Calculated properties

formula; case; functional; remark; result
Si on Ga's site with added H near the interface of Al2O3 on GaN(0001); 6.1 Å deep in GaN, interface 1, Ga-face (0001) GaN/Al2O3; r²SCAN; "one site in one model; the passivant doesn't stay bonded at the defect; not checked against measurements"; ΔE_rxn for passivation at EF = (EC + EV)/2 of GaN (molecular H2 reservoir, negative = exothermic) 1.31 eV
C on As's site with added H near the interface of Al2O3 on As-terminated In0.5Ga0.5As(001); 3.8 Å into the In0.5Ga0.5As from interface 1, the upper As-terminated (001) face of In0.5Ga0.5As against Al2O3; r²SCAN; "one site in one model; not checked against measurements"; ΔE_rxn for passivation at EF = (EC + EV)/2 of In0.5Ga0.5As (molecular H2 reservoir, negative = exothermic) -0.75 eV